CsRbBr2F2 (I4mm)
functional: hybrid DFT (HSE06)
theoretical band gap: 3.69 eV

Al2 As1 Ga2 N3 (P3m1)
functional: DFT (r2SCAN)
density of states within about 0.2 eV of the Fermi level: 0.124 states/eV per atom

Rb2ScCl5 (P4/mmm)
functional: r2SCAN+D3(BJ)-ATM+SOC
theoretical smallest direct gap: 3.805 eV

MgLu2Zn (P4/mmm), on the lattice of MgLa2Zn
functional: DFT-PBEsol
lowest optical phonon at the zone centre (negative if imaginary): 57.58 cm⁻¹
resistivity from phonons at 300 K (in the basal plane): 44.77 μΩ cm
resistivity from phonons at 300 K (along c): 43.04 μΩ cm
electron-phonon coupling constant λ: 0.532
electrons' mean free path at 300 K: 3.664 nm